We ran RPBE//r²SCAN+rVV10 on the reaction 1/2 O2(g) → O(surface) on O-covered ZrN(100) at a coverage of 14.3 O atoms/nm², starting from the clean surface (in-plane supercell area: 0.84 nm2) (remark: not checked against measurements; a rebuilt layer, which a real surface needn't reach; the slab may be too thin) and found that its mean differential reaction energy over the range from zero to this coverage is -3.23 eV and its mean energy of reaction for raising the coverage from 9.5 per nm² to this value is -2.53 eV.

We ran LAK on r²SCAN geometries on an O atom (bonded to 1 In and 2 Ga; 3.30 Å from the defect) at interstitial H (charge -1; as a hydroxyl; nearest metals Ga at 2.6 Å, Ga at 2.6 Å, Ga at 2.8 Å, Ga at 2.8 Å and In at 3.0 Å) in amorphous oxide of In and Ga in the atomic ratio 1:5 (remark: such values missed their lab check; a learned potential made the glass; the structure isn't a minimum in HSE06; metals trap two of the electrons, and in HSE06 such forms are almost never as stable as charge +1; includes a lasting rearrangement of the glass) and found that its electric quadrupole coupling constant C_Q of the O-17 nucleus is 5.97 MHz.

We ran DFT-PBEsol on arsenic hopping between interstitial positions in bixbyite yttrium oxide (path: the lowest for long-range travel, charge +3) (remark: not checked against measurements) and found that its activation energy for migration is 1.83 eV, its migration volume (positive if pressure raises the barrier) is 6.3 Å3, its lowest slope of migration energy vs. tensile biaxial strain in the (001) plane among hop orientations is -147 meV/%, its biaxial strain sensitivity of the activation energy for migration, (001) plane, tension positive, signed maximum over orientations is -8 meV/%, its lower limit over orientations of the slope of hopping barrier versus tensile strain, uniaxial loading along [110] is -102 meV/% and its (∂E_m/∂ε)_max over orientations, uniaxial stress along [110], tension positive is 49 meV/%.

When the fluorine-titanium pair (F_O–Ti_Hf) in monoclinic hafnium oxide in P2₁/c, monoclinic (charge 0, spin 1/2, on the O site with 3 Hf at a mean 2.08 Å, about C1 symmetry, nucleus: O with 1 Ti at 2.12 Å and 3 Hf at 2.12 to 2.22 Å, 2.12 Å from the atom with the most spin) is calculated with hybrid DFT (HSE06), the isotropic ¹⁷O hyperfine constant A_iso is 2.26 MHz, the ¹⁷O dipolar hyperfine coupling T (A∥ = a_iso + 2T) is -1.47 MHz, the nuclear quadrupole coupling constant of ¹⁷O is -1.02 MHz, the η_Q is 0.43, the net spin within the atom's Voronoi cell is 0.010 electrons and the p-orbital spin population in the atom's PAW sphere is -0.001 electrons.

When an m-ZrO₂ (1̄11) slab in vacuum (P21/c, 3 cation layers) (per face and per 44 Å² cell: 4 O exchanged, each for 2 F) is calculated with r²SCAN+rVV10 (remark: not checked against measurements), the surface stress along the 6.76 Å cell edge (tensile positive) is -0.28 N/m.

We ran hybrid DFT (HSE06) on phosphorus-site sulfur in gallium phosphide (most stable configuration of each charge state) (remark: not checked against measurements) and found that its formation enthalpy change ΔH_f of the defect (q = +1, E_F = E_VBM) at -1.5% hydrostatic volumetric strain is 17 meV, its formation enthalpy change ΔH_f of the defect (q = +1, E_F = E_VBM) at +1.5% hydrostatic volumetric strain is -17 meV, its formation enthalpy change of the defect in charge state +1 with -2% equibiaxial strain in the (001) plane, Fermi energy at the valence-band edge is 101 meV, its formation enthalpy change of the defect in charge state +1 with +2% equibiaxial strain in the (001) plane, Fermi energy at the valence-band edge is 106 meV, its formation energy change ΔE_form at the VBM for defect charge +1 (uniaxial stress ∥ [110], -1% strain) is 66 meV and its formation energy change ΔE_form at the VBM for defect charge +1 (uniaxial stress ∥ [110], +1% strain) is 27 meV.

We ran DFT (r2SCAN) on the boron-chlorine pair (B_C–Cl_C) in 4H-silicon carbide (most stable configuration of each charge state) (remark: not checked against measurements) and found that its defect relaxation volume for q = 0 is 16.8 Å3, its dE_f/dε for biaxial strain in the (001) plane, tension positive, q = 0 is -470 meV/%, its lowest slope of formation energy vs. tensile strain among defect orientations, uniaxial stress along [100], charge 0 is -202 meV/% and its dE_f/dε for uniaxial stress ∥ [100] (ε > 0 in tension, q = 0, max. over orientations) is -161 meV/%.

We ran r²SCAN ΔSCF on HSE06 geometries on a C atom (bonded to 4 Si at 1.87 to 1.89 Å; 4.9 Å from the defect's centre; 3.9 Å into the 4H-SiC from the interface at the Si face (0001) of 4H-SiC) at interstitial H (charge -1; 7.0 Å into the 4H-SiC from the interface at the C face (000-1) of 4H-SiC) in a stack of SiO₂/4H-SiC (polar faces, model 3) (remark: atoms' shifts narrowly missed their lab check; one small model of the interface) and found that its C 1s CLS vs. the same atom with the defect absent is -0.32 eV.

When the band of the symmetric Al-O stretch of OH bonded to two Al and Ru (mixed with the Al-O stretch of O bonded to two Al and Ru; one mode per cell) at the reacting site after the step O-H* + RuCp2 → O-Ru(C5H5)* + CpH on OH-terminated α-Al₂O₃(0001) with 15.3 bridging OH nm⁻² (slab model with a cell area of 1.4 nm²) is calculated with r²SCAN+rVV10 (remark: such values missed their lab check in r2SCAN+rVV10; the product may have lower forms; less sure, as it couples to atoms that were held), the harmonic frequency ω is 646 cm⁻¹.

We ran r²SCAN+rVV10 on the band of the bend of OH bonded to Si (mixed with the Si-O stretch of OH bonded to Si; motion of the slab's own bonds; 2 modes per cell) at the reacting site before the step O-HfBr3* + H → O-HfBr2* + HBr (earlier: HfBr4 binds at O-H and loses Br as HBr) on α-cristobalite SiO₂(101) with a single-silanol density of 4.9 nm⁻² (slab model with a cell area of 1.6 nm²) (remark: less sure, as it couples to atoms that were held) and found that its proportion of the band due to the named motion is 61 %.

When a C atom (bonded to 3 H and B) of intact adsorbed BMe3 on clean (100) surface of TiN (0.86 nm⁻² coverage) is calculated with PBEsol ΔSCF on r²SCAN+rVV10 geometries (remark: its lab check passed, but had no case like this; the hole is probably overscreened in this small cell), the C 1s binding energy (referenced to the Fermi level, calibrated to one measured line) is 284.63 eV.

When Bi on Si's site next to interstitial Cl in diamond cubic Si in Fd-3m (net spin 1 μB at charge +1 and 0 μB at charge 0) is calculated with hybrid DFT (HSE06) (remark: it has rearranged away from the named sites; one charge is never the lowest (negative U); the pair isn't bound at some charges; such energies were too low in their lab check), the vertical PL energy, conduction band electron captured by the defect at q = +1 is 0.56 eV, the vertical photoionization energy for electron emission from charge state 0 is 0.82 eV, the classical (Franck-Condon) emission energy for radiative hole capture at charge 0 is 0.32 eV and the vertical optical ionization energy, hole to the valence band, initial charge state +1 is 0.59 eV.

We ran RPBE//rev-vdW-DF2 on the reaction AlI3* → AlI2* + I* on Al/Sc-terminated Al3Sc(111) precovered with 2.5 (MeCp) per nm² (periodic surface cell of 2.03 square nanometres) (remark: the surface itself rearranges; it may split as it lands; may include a further rebuilding of the surface; the reactant is unbound in this method, so this means little) and found that its E_TS − E_IS, with the adsorbed reactant as initial state is 0.05 eV.

We ran r²SCAN with semicore states on a Ga atom (bonded to 5 O at 1.82 to 2.00 Å) in amorphous oxide of In and Ga in the atomic ratio 1:2 (defect-free quenched configuration #5) (remark: such values missed their lab check; a learned potential made the glass) and found that its C_Q(⁷¹Ga) is -8.6 MHz.

We ran r²SCAN on HSE06 geometries on the carbon-nitrogen pair (C_N–N_O) in sinoite (disilicon dinitride oxide) (charge state -1, total spin 1/2, approximate point group C1) and found that its net unpaired spin on all carbon atoms combined is 0.73 electrons, its net unpaired spin on all nitrogen atoms combined is 0.18 electrons, its net unpaired spin on all oxygen atoms combined is 0.04 electrons and its net unpaired spin on all silicon atoms combined is 0.05 electrons.

When a Cl atom (in Cl2HSi; bonded to Si, and to La of the surface; one of 2 alike) of reacted SiHCl3 (split into Cl2HSi (on La and O) and Cl (on La)) on pristine hexagonal La₂O₃(0001) (0.83 nm⁻² coverage) is calculated with PBEsol ΔSCF on r²SCAN+rVV10 geometries (remark: its lab check passed, but had no case like this; other products may be lower; a little less sure, as it converged slowly), the Cl 2p3/2 BE (vs. E_vac of the adsorbate-free surface, one-point calibration to experiment) is 204.67 eV.